Q: What does optB88-vdW//rev-vdW-DF2 give for the reaction H2O* + F* → HF* + OH* on Mo(110) precovered with 10.7 F per nm² (1.12 nm² cell) (remark: the same calculation in rev-vdW-DF2 missed its lab check on clean surfaces' barriers; the layer has a lower arrangement that the search missed; the layer rearranges into a higher form than its reference, and a lower one may exist)?
A: The energy of the transition state less that on the clean surface, both relative to the gas is 0.17 eV.

Q: What does rev-vdW-DF2 give for the reaction Ru(tmm)(CO)3* + O* → Ru(CH2C(CH)CH2)(CO)3* + OH* on Ru(0001) precovered with 5.0 O per nm² (1.59 nm² cell, tmm: trimethylenemethane) (remark: this method missed its lab check on clean surfaces' barriers; the clean surface's cell may differ in width)?
A: The energy of the transition state less that on the clean surface, both relative to the gas is 1.28 eV.

Q: What does RPBE//rev-vdW-DF2 give for the reaction Rh(cod)(Cp)* + O* → Rh(cyclo[CCHCHCHCH])(cod)* + OH* on Rh(111) precovered with 7.6 O per nm² (1.57 nm² cell, cod: 1,5-cyclooctadiene) (remark: the layer rearranges into a higher form than its reference, and a lower one may exist; the search may have missed a lower arrangement of the layer; the clean surface's cell may differ in width)?
A: The energy of the transition state less that on the clean surface, both relative to the gas is 0.59 eV.

Task: estimate the optB88-vdW//rev-vdW-DF2 result for the reaction H2* → 2 H* on Ir(111) precovered with 13.6 F per nm² (1.03 nm² cell) (remark: the same calculation in rev-vdW-DF2 missed its lab check on clean surfaces' barriers; it binds differently on the clean surface; the clean surface's value is doubtful).
Answer: energy of the transition state less that on the clean surface, both relative to the gas -0.47 eV

Task: estimate the rev-vdW-DF2 result for MoO2Cl2* dissociation into MoO2Cl* and Cl* on the Si-terminated (112) surface of tetragonal MoSi2 with 12.1 preadsorbed O atoms per nm² (lateral cell area: 1.24 nm²) (remark: this method missed its lab check on clean surfaces' barriers; the layer has a lower arrangement that the search missed; the saddle has no imaginary mode on a rigid slab; the surface itself rearranges; the layer rearranges into a higher form than its reference, and a lower one may exist; may include a further rebuilding of the surface; DFT didn't follow the whole path; it binds differently on the clean surface).
Answer: energy of the transition state less that on the clean surface, both relative to the gas 3.92 eV